DFT results

compound & system & method & remark & Ga 1s binding energy shift without final-state effects, relative to the Ga average in the defect-free film [eV] & initial-state contribution to the Ga 1s binding energy shift, referenced to the same atom with no defect present [eV] \\
\hline
a-InGaZnO$_4$ at a low density of 5.53 g/cm³ & Ga atom (bonded to 4 O; 3.48 Å from the defect) at an O vacancy holding one H (charge +1; as H on metal; the missing O was bonded to 2 In and 1 Ga; nearest metals Ga at 2.0 Å, In at 2.1 Å, In at 2.7 Å, Ga at 3.0 Å and Zn at 3.3 Å) & DFT-r2SCAN & not checked against measurements; a learned potential made the glass; without the cell's charged background, about 0.2 eV higher per unit of positive charge; with the core hole its sign may differ & 0.05 & 0.23 \\